We ran r2SCAN on Ni4Sn3 (Pm) and found that its bulk modulus B0 is 140 GPa. We ran r2SCAN on gadolinium bismuth oxide (GdBi₃O₆) (P4̄) and found that its bulk modulus B0 is 37 GPa. We ran r2SCAN+U on Cs₄Fe₅Ge₄Si₃O₂₄ (P1̄) and found that its bulk modulus B0 is 35 GPa. When Ti6RhGa (P4/mmm) is calculated with r2SCAN, the bulk modulus B0 is 132 GPa. We ran r2SCAN+rVV10 on ordered CsNdSe₁.₅S₀.₅ (R3̄m) and found that its bulk modulus B0 is 39 GPa. We ran r2SCAN on aluminum zirconium niobium oxide (AlZrNbO₆) (P321) and found that its bulk modulus B0 is 216 GPa. We ran r2SCAN+U on lithium silver tungsten oxide (LiAg₃W₂O₈) (Pnnm) and found that its bulk modulus B0 is 77 GPa. We ran r2SCAN+rVV10 on Ca₂LaAgAsBr₅ (P3̄m1) and found that its bulk modulus B0 is 21 GPa. We ran r2SCAN+rVV10 on sodium palladium germanide (Na₄Pd₃Ge₄) (P4/mnc) and found that its bulk modulus B0 is 52 GPa. When Cd₇S₆Cl₂ (P4̄m2) is calculated with r2SCAN+rVV10, the bulk modulus B0 is 39 GPa. When Cu9Al (Pbcm) is calculated with PBEsol, the bulk modulus B0 is 154 GPa. We ran r2SCAN on lutetium gallium oxide (LuGaO₃) (R3̄) and found that its bulk modulus B0 is 192 GPa. When Sc₄GeP₃ (Pm3̄m) is calculated with r2SCAN, the bulk modulus B0 is 96 GPa. We ran r2SCAN on copper titanium oxide (Cu₂Ti₃O₇) (P1̄) and found that its bulk modulus B0 is 105 GPa. We ran r2SCAN on Ac₂CdAs₂P₂ (P2₁) and found that its bulk modulus B0 is 62 GPa. When lanthanum hafnium nitride (La₂HfN₃) (P4/nmm) is calculated with r2SCAN, the bulk modulus B0 is 131 GPa. We ran r2SCAN on Sc₁₅Zr₂₁B₄C₃₆ (P4/mmm) and found that its bulk modulus B0 is 186 GPa. When WTeSe (Pnnm) is calculated with r2SCAN, the bulk modulus B0 is 31 GPa. We ran r2SCAN on rhodium palladium zinc telluride (Rh₇PdZn₆Te) (Pmm2) and found that its bulk modulus B0 is 184 GPa. We ran r2SCAN on perovskite lanthanum indate and found that its bulk modulus B0 is 159 GPa. We ran r2SCAN on BaThS3 (Pnma) and found that its bulk modulus B0 is 67 GPa. When intermetallic YZrCo₂ (Amm2) is calculated with PBEsol, the bulk modulus B0 is 99 GPa. We ran r2SCAN on AgCuS (silver copper sulfide) (Cmcm) and found that its bulk modulus B0 is 51 GPa. We ran r2SCAN on Ca₂NF (calcium nitride fluoride) (I4₁/amd) and found that its bulk modulus B0 is 75 GPa.